Calculations on intermetallic WRuIr2 [No. 139] with PBEsol+DMFT yield a max. long-lived d moment (PM state) of 0.124 μ_B, a maximum short-time (τ = 0) d-shell moment of 1.537 μ_B and a mass enhancement m*/m of 1.080.

Calculations on 3R-CuAlO2 (under biaxial strain of +0.5% in the (10-10) plane) with PBEsol+DMFT yield a max. long-lived d moment (PM state) of 0.000 μ_B and a maximum short-time (τ = 0) d-shell moment of 0.360 μ_B.

Calculations on magnesium copper fluoride (MgCuF4) [No. 14] (in the unit cell of MgAgF4) with PBEsol+DMFT yield a max. long-lived d moment (PM state) of 0.981 μ_B and a maximum short-time (τ = 0) d-shell moment of 0.993 μ_B.

With PBEsol+DMFT, we obtain for zirconium ruthenium oxide (ZrRu3O8) [No. 71] (in the unit cell of TiRu3O8) a max. long-lived d moment (PM state) of 1.127 μ_B, a maximum short-time (τ = 0) d-shell moment of 1.913 μ_B and a mass enhancement m*/m of 2.270.

With PBEsol+DMFT, we obtain for VSn2S3Se3 [No. 146] a max. long-lived d moment (PM state) of 0.389 μ_B, a maximum short-time (τ = 0) d-shell moment of 1.833 μ_B and a mass enhancement m*/m of 1.271.

With PBEsol+DMFT, we obtain for ilmenite-type NiTiO3 (-1% axial strain in the [0001] direction) (remark: not the ground state) a max. long-lived d moment (PM state) of 1.853 μ_B and a maximum short-time (τ = 0) d-shell moment of 1.897 μ_B.

With PBEsol+DMFT, we obtain for K2YRuO6 [Fm-3m] a max. long-lived d moment (PM state) of 0.465 μ_B, a maximum short-time (τ = 0) d-shell moment of 1.754 μ_B and a mass enhancement m*/m of 1.232.

With PBEsol+DMFT, we obtain for Mo [Im-3m] (-0.8% biaxial strain in the (111) plane) a max. long-lived d moment (PM state) of 0.008 μ_B, a maximum short-time (τ = 0) d-shell moment of 1.747 μ_B and a mass enhancement m*/m of 1.100.

With PBEsol+DMFT, we obtain for iron chromium sulfide (FeCr2S4) [No. 12] (under biaxial strain of -2.4% in the (001) plane) a max. long-lived d moment (PM state) of 0.506 μ_B, a maximum short-time (τ = 0) d-shell moment of 2.014 μ_B and a mass enhancement m*/m of 1.555.

With PBEsol+DMFT, we obtain for intermetallic SrNi [No. 194] a max. long-lived d moment (PM state) of 0.149 μ_B, a maximum short-time (τ = 0) d-shell moment of 0.898 μ_B and a mass enhancement m*/m of 1.452.

With PBEsol+DMFT, we obtain for NiZn5 [R32] a max. long-lived d moment (PM state) of 0.034 μ_B, a maximum short-time (τ = 0) d-shell moment of 0.870 μ_B and a mass enhancement m*/m of 1.096.

Calculations on intermetallic CoGa [No. 198] with PBEsol+DMFT yield a max. long-lived d moment (PM state) of 0.331 μ_B, a maximum short-time (τ = 0) d-shell moment of 1.418 μ_B and a mass enhancement m*/m of 1.626.

Calculations on titanium silicide (Ti2Si) [No. 140] with PBEsol+DMFT yield a max. long-lived d moment (PM state) of 0.094 μ_B, a maximum short-time (τ = 0) d-shell moment of 1.646 μ_B and a mass enhancement m*/m of 1.173.

Calculations on MnOs2Al3 [Cmmm] (on the lattice of MnFe2Al3) with PBEsol+DMFT yield a max. long-lived d moment (PM state) of 2.811 μ_B and a maximum short-time (τ = 0) d-shell moment of 3.108 μ_B.

Calculations on MnAg2 [P4/nmm] with PBEsol+DMFT (remark: not the ground state) yield a max. long-lived d moment (PM state) of 3.523 μ_B and a maximum short-time (τ = 0) d-shell moment of 3.679 μ_B.

With PBEsol+DMFT, we obtain for intermetallic MnAl12 [No. 204] a max. long-lived d moment (PM state) of 0.209 μ_B, a maximum short-time (τ = 0) d-shell moment of 1.958 μ_B and a mass enhancement m*/m of 1.090.

Calculations on Mg3Mn2HgTe6 [P3m1] with PBEsol+DMFT (remark: not the ground state) yield a max. long-lived d moment (PM state) of 4.839 μ_B and a maximum short-time (τ = 0) d-shell moment of 4.856 μ_B.

Calculations on Mn5HgS2Te4 [No. 156] (in the unit cell of Cd5HgS2Te4) with PBEsol+DMFT yield a max. long-lived d moment (PM state) of 4.874 μ_B and a maximum short-time (τ = 0) d-shell moment of 4.886 μ_B.

With PBEsol+DMFT, we obtain for CoPtSi4 [R-3m] a max. long-lived d moment (PM state) of 0.024 μ_B, a maximum short-time (τ = 0) d-shell moment of 1.282 μ_B and a mass enhancement m*/m of 1.041.

With PBEsol+DMFT, we obtain for ZrNbGe2Sb2 [No. 99] a max. long-lived d moment (PM state) of 0.067 μ_B, a maximum short-time (τ = 0) d-shell moment of 1.732 μ_B and a mass enhancement m*/m of 1.038.

With PBEsol+DMFT, we obtain for niobium boride (NbB) [No. 62] a max. long-lived d moment (PM state) of 0.076 μ_B, a maximum short-time (τ = 0) d-shell moment of 1.682 μ_B and a mass enhancement m*/m of 1.070.

Calculations on L12 Pd3Sn (under biaxial strain of +1.5% in the (111) plane) with PBEsol+DMFT yield a max. long-lived d moment (PM state) of 0.011 μ_B, a maximum short-time (τ = 0) d-shell moment of 0.674 μ_B and a mass enhancement m*/m of 1.028.

With PBEsol+DMFT, we obtain for intermetallic PdCu2 [No. 164] a max. long-lived d moment (PM state) of 0.020 μ_B, a maximum short-time (τ = 0) d-shell moment of 0.617 μ_B and a mass enhancement m*/m of 1.020.

Calculations on HfZrTi2As2 [I4mm] (at 2.5 GPa) with PBEsol+DMFT yield a max. long-lived d moment (PM state) of 0.197 μ_B, a maximum short-time (τ = 0) d-shell moment of 1.640 μ_B and a mass enhancement m*/m of 1.188.